Formula & Space group & Theory & Remark & Result \\
\hline
cubic cerium tin oxide CeSn$_3$O$_8$ & Pm-3m & HSE06 & doubtful: the cell and its end members may not have kept one structure & ΔH$_{mix}$ relative to CeO$_2$ (Fm-3m) and SnO$_2$ (Fm-3m) 98.73 meV atom⁻¹ \\
monoclinic AuNCO & P2$_1$/m & r2SCAN+D3(BJ) & - & ρ$_{calc}$ 6.572 g/cm^3; average nearest-neighbor distance ⟨d$_{NN}$⟩ 1.401 angstrom; a-axis lattice constant 3.190 angstrom; b 5.981 angstrom; cell parameter along the c axis 6.354 angstrom; angle β between the conventional lattice vectors a and c 94.96 ° \\
hexagonal strontium zinc aluminum silicide Sr$_3$ZnAl$_3$Si$_2$ & P-62m & TM & doubtful & density of states within about 0.2 eV of the Fermi energy 0.419 states/eV per atom \\
tetragonal Ca$_5$Sb$_2$OTe & P4/mmm & r²SCAN & - & hole effective mass (harmonic mean over directions) 0.255 mₑ \\